First-principles data

Formula	Symmetry	System	Functional	Result	expt.
ZrMoN$_2$	P$\bar{6}$m2, no. 187	-	PET-OMAD-S (machine-learned potential)	lowest optical phonon at the zone centre (negative if imaginary) 144.3 cm⁻¹	-
ScInAl$_2$O$_6$	P$\bar{3}$m1, no. 164	-	GGA-PBE	lowest optical phonon at the zone centre (negative if imaginary) 107.9 cm⁻¹; mean electronic relative permittivity 4.018; long-wavelength refractive index (mean over directions) 2.004; birefringence (extraordinary less ordinary index) -0.067	-
AgCu$_2$Sn	P3m1, no. 156	-	MACE-MPA-0 (machine-learned potential)	lowest optical phonon at the zone centre (negative if imaginary) 46.53 cm⁻¹	-
K4HI3	P4/mmm	-	SevenNet-0 (machine-learned potential)	lowest optical phonon at the zone centre (negative if imaginary) -215.6 cm⁻¹	-
GeSi2	P3m1	-2% uniaxial strain along [0001]	GFN1-xTB (tight binding)	lowest optical phonon at the zone centre (negative if imaginary) 60.80 cm⁻¹	-
In2GaPSb2	I-4m2	+2% uniaxial strain along [001], other dimensions held	GGA-PBEsol	lowest optical phonon at the zone centre (negative if imaginary) 44.24 cm⁻¹	-
SnPb$_2$S$_3$	Immm, no. 71	under biaxial strain of +3% in the (001) plane	GGA-PBE	lowest optical phonon at the zone centre (negative if imaginary) -102.9 cm⁻¹	-
BST 50/50 (BaSrTi$_2$O$_6$)	Amm2, no. 38	biaxially strained by +3% in the (001) plane, cell otherwise fixed	GGA-PBEsol	lowest optical phonon at the zone centre (negative if imaginary) -213.8 cm⁻¹; mean electronic relative permittivity 5.936; long-wavelength refractive index (mean over directions) 2.436	Ba0.5Sr0.5TiO3 (alloy, Pm-3m): electronic permittivity 5.72 (298 K, square of refractive index, film deposited at 40% OMR, refractive index squared), refractive index 2.45 (film, at 470 nm, 298 K)